First-principles data

DFT (r2SCAN) gives MgHf2N in No. 12 a density of states within about 0.4 eV of the Fermi level of 0.480 states/eV per atom and a highest zone-centre vibration of the computed cell of 526.2 cm⁻¹.

hybrid DFT (HSE06) gives Hg2AuCu in No. 123 a density of states within about 0.4 eV of the Fermi level of 0.249 states/eV per atom and a highest zone-centre vibration of the computed cell of 148.1 cm⁻¹.

hybrid DFT (HSE06) gives LiCa2Mg3Au6 in No. 65 a density of states within about 0.4 eV of the Fermi level of 0.298 states/eV per atom and a highest zone-centre vibration of the computed cell of 270.6 cm⁻¹.

r²SCAN+D3(BJ) gives NbS2 in No. 12 a density of states within about 0.4 eV of the Fermi level of 0.512 states/eV per atom and a highest zone-centre vibration of the computed cell of 401.6 cm⁻¹.

DFT (PBEsol) predicts that SrCoCu2O4 in P4/mmm has a density of states within about 0.4 eV of the Fermi level of 0.536 states/eV per atom, a spin polarisation near the Fermi level of -71.47 %, a highest zone-centre vibration of the computed cell of 591.5 cm⁻¹ and a largest spin moment on one atom of 1.278 μB.

DFT (r2SCAN) predicts that Zr3Zn2Sn in P4/mmm has a density of states within about 0.4 eV of the Fermi level of 0.724 states/eV per atom and a highest zone-centre vibration of the computed cell of 240.2 cm⁻¹.

N12 gives BaSr3Ni4Si4 in No. 107 (pressure: 1 GPa) a density of states within about 0.4 eV of the Fermi level of 0.682 states/eV per atom.

r²SCAN-L predicts that Ti3NbSi8 in No. 8 has a density of states within about 0.4 eV of the Fermi level of 0.353 states/eV per atom.

WC predicts that BaGa2SiIn in No. 42 has a density of states within about 0.4 eV of the Fermi level of 0.255 states/eV per atom.

DFT (PBEsol) gives MgZnIn in No. 216 a density of states within about 0.4 eV of the Fermi level of 0.346 states/eV per atom.

DFT (PBEsol) predicts that VCr3 in No. 225 has a density of states within about 0.4 eV of the Fermi level of 0.607 states/eV per atom, a shear modulus (Hill average) of 109.9 GPa, a Young's modulus (Hill average) of 289.5 GPa, a highest zone-centre vibration of the computed cell of 332.9 cm⁻¹, an energy of mixing from V and Cr in the Im-3m structure of -68.67 meV/atom and a Poisson's ratio (Hill average) of 0.317.

r²SCAN+SOC predicts that Sr9Te2Se in No. 12 has a density of states within about 0.4 eV of the Fermi level of 0.814 states/eV per atom.

r²SCAN+SOC predicts that ScTiRh4Ge4 in No. 65 has a density of states within about 0.4 eV of the Fermi level of 0.552 states/eV per atom.

DFT (r2SCAN) predicts that MoTi5N6 in P4/mmm has a density of states within about 0.4 eV of the Fermi level of 0.471 states/eV per atom.

DFT (PBEsol) gives Pb2SiGeC2 in P3m1 a density of states within about 0.4 eV of the Fermi level of 0.260 states/eV per atom, a shear modulus (Hill average) of 24.62 GPa, a Young's modulus (Hill average) of 65.13 GPa, an elastic constant C11 of 161.7 GPa, an elastic constant C12 of 54.46 GPa and an elastic constant C13 of 15.48 GPa.

r²SCAN-L gives IrPtO4 in Cmmm (remark: doubtful: the cells may be in different spin or electronic states, so their differences needn't come from the stated change) a density of states within about 0.4 eV of the Fermi level of 0.560 states/eV per atom.